Calculated properties

r2SCAN gives a neutral Pt vacancy (4-fold site) in YPt2Ge2 (P4/nmm) (30-atom cell) an average DOS within approximately ±0.4 eV of the Fermi level of 0.446 states/eV per atom.
LDA gives the (010) monoclinic CdCu2GeS3Se surface (#8) (7.8 Å film) an electron affinity (EA) of 4.54 eV.
PBEsol gives the point defect Sn_In (6-fold site) in orthorhombic indium(II) selenide (#59) (1 in 12) an energy of substitution of 0.04 eV.
r2SCAN+D3(BJ) predicts that the point defect V_P⁰ in hexagonal trisodium phosphide (24-atom cell, P-rich) (remark: doubtful: it includes the strain energy of another functional's geometry) has a formation energy of 3.43 eV.
LDA (VWN) predicts that the point defect Ru_Co (next to 4 Co and 8 Pt) in tetragonal NiPdPt2Co2 (#99) (25% Ru) has an average DOS within approximately ±0.4 eV of the Fermi level of 1.368 states/eV per atom, a DOS spin polarization near EF of -33.32 %, a total spin magnetic moment of the cell of 7.724 Bohr magnetons and a max. atomic spin moment ms of 1.827 Bohr magnetons.
HSE06 predicts that a (111) film of Ni6Y2B (about 9 Å thick (on the ordered crystal's own axes), with La for the outermost Y) has a vacuum work function of 2.92 eV.
vdW-DF3-opt1 gives the (001) cubic InPtSr surface (#198) (14.0 Å film) an average DOS within approximately ±0.2 eV of the Fermi level of 0.503 states/eV per atom.
PBEsol predicts that the (100) monoclinic AlAgSr2 surface (#11) (11.9 Å film) has an average DOS within approximately ±0.2 eV of the Fermi level of 0.789 states/eV per atom.
HISS predicts that Cu substituting for Ge in a sheet of GeS (1 in 16) (remark: doubtful) has an electron affinity (EA) of 6.29 eV.
HSE06 predicts that YbBr2 (Pbcn) (remark: 4f levels left out) has a computed widest DOS gap near the Fermi level EF of 5.691 eV and a computed highest occupied to lowest unoccupied eigenvalue gap of 5.691 eV.
HSEsol predicts that the (110) zircon dysprosium orthovanadate surface (5.0 Å film) has a max. atomic spin moment ms of 4.917 Bohr magnetons.
PBEsol gives the (110) cubic AlWTaTi surface (#216) (6.7 Å film) a computed band gap of 0.00 eV.
r2SCAN gives the (10-11) surface of Cu7In6 (R-3m) (13.3 Å film) a surface formation energy of 0.68 J m⁻².
PBEsol gives the point defect Ir_Rh in tetragonal RhSrPF (#129) (1 in 8) (remark: doubtful) an energy of substitution of 0.32 eV.
r2SCAN predicts that the (11-20) rhombohedral BiKTe2 surface (#166) (4.5 Å film) has an electron affinity (EA) of 2.77 eV.
SCAN+rVV10 gives the point defect P_Si (site 5 of 5) in trigonal Sn5Ge2Si5 (#156) (1 in 15) an average DOS within approximately ±0.4 eV of the Fermi level of 0.126 states/eV per atom.
SCAN+rVV10 gives the point defect Ga_In⁰ (next to 1 In and 3 Se) in monoclinic GaIn2Se3 (#12) (36-atom cell) a computed widest DOS gap near the Fermi level EF of 1.213 eV and a computed highest occupied to lowest unoccupied eigenvalue gap of 1.213 eV.
HISS+SOC gives the (010) monoclinic BiPb2ScO6 surface (#14) (11.7 Å film) an ionization energy of 6.93 eV.
r2SCAN+rVV10 predicts that tetragonal CoFe4Zr5 (#123) has an average DOS within approximately ±0.2 eV of the Fermi level of 0.797 states/eV per atom, a DOS spin polarization near EF of -23.55 % and a max. atomic spin moment ms of 1.836 Bohr magnetons.
PBEsol gives a neutral He interstitial in Sc4ZrO (P-1) (36-atom cell) an average DOS within approximately ±0.4 eV of the Fermi level of 1.098 states/eV per atom.
LDA gives the (110) orthorhombic Pt3Zr2Si4 surface (#64) (10.1 Å film) (remark: doubtful: it includes the strain energy of another functional's geometry) a surface formation energy of 1.86 J m⁻².
r2SCAN+D3(BJ)-ATM gives the point defect Al_In⁰ (site 1 of 3) in rhombohedral ordered In0.375Ga0.375Al0.25As (#160) (64-atom cell) a computed widest DOS gap near the Fermi level EF of 0.464 eV and a computed highest occupied to lowest unoccupied eigenvalue gap of 0.464 eV.
PBEsol gives tetragonal TaGdNaKO5 (#129) a mean atomic volume of 14.5 Å³ per atom.
PBEsol predicts that monoclinic ordered Mg4SnSe2.5S0.5Te2 (#6) has an absorption edge at α = 10 μm⁻¹ of 1.860 eV, a reflectance at 589 nm of 40.64 %, an index of refraction at 589 nm of 4.188, an extinction coefficient κ (λ = 589 nm) of 1.143, an index of refraction at 193 nm of 1.571 and an extinction coefficient κ (λ = 193 nm) of 2.526.